[r²SCAN] Nb16V15TeO80 (Cm, No. 8): energy of formation = -2.7 eV/atom
[r2SCAN+U] gamma-trititanium pentoxide: bulk modulus = 191 GPa
[HSE06] Ba3Cr2S6 (R-3c, No. 167): net moment = 0.0 μB/atom
[r2SCAN+rVV10] Ag9GaSe6 (P213): energy of formation = -0.2 eV/atom; vs expt.: Ag9GaSe6 (phase not stated): formation enthalpy = -413.1 kJ/mol, or -0.2676 eV/atom (298 K, EMF)